Computed values

r2SCAN predicts that cubic HoIn3 [Pm-3m] has a Drude plasma energy ħΩ_p of 6.50 eV, an RMS Fermi velocity of 9.02 ×10⁵ m/s and an electrical resistivity times electron MFP of 11.4 ×10⁻¹⁶ Ω m².
r2SCAN gives orthorhombic AuP3Pr2 [Pnma] a ΔE_f of -1.2 eV/atom.